DFT results

C on O's site next to Ga on Al's site in alpha-Al2O3 (R-3c) (charge +3, spin 1/2, about C1 symmetry, nucleus: Al with 5 O at 1.76 to 2.08 Å and 1 C at 2.16 Å, 2.16 Å from the atom with the most spin) was studied in PBEsol on HSE06 geometries, where its quadrupole coupling eQVzz/h of ²⁷Al equals 5.51 MHz and its net spin on the atom (in its Voronoi cell) equals 0.037 electrons.

Within HSE06, a Ta-for-Al substitution in wurtzite AlN (P63mc) (charge -1, spin 3/2, about Cs symmetry, nucleus: Al with 4 N at 1.85 to 1.91 Å, 3.34 Å from the atom with the most spin) (remark: sensitive to the k-mesh) is found to have a quadrupole coupling eQVzz/h of ²⁷Al of -3.86 MHz, a field-gradient asymmetry η of 0.79, a net spin on the atom (in its Voronoi cell) of 0.018 electrons, a net s spin on the atom (in its PAW sphere) of 0.004 electrons, a net p spin on the atom (in its PAW sphere) of 0.005 electrons and a net d spin on the atom (in its PAW sphere) of 0.002 electrons.